Computed values

Crystal, Method, Remark, Adatom–H bond length (shortest) at the lowest-barrier diffusion transition state [Å], z_TS − z_top(clean) for the lowest-barrier hop [Å], Bader partial charge at the lowest-barrier hop's transition state [e], Hirshfeld spin moment (absolute value) of the diffusing adatom at the top of the lowest hopping barrier [μB]
"single W adatom on diamond(111), with one H on each top C atom", r²SCAN+rVV10, a lower site between the capping atoms may have been missed, 2.49, 2.15, 0.04, 5.62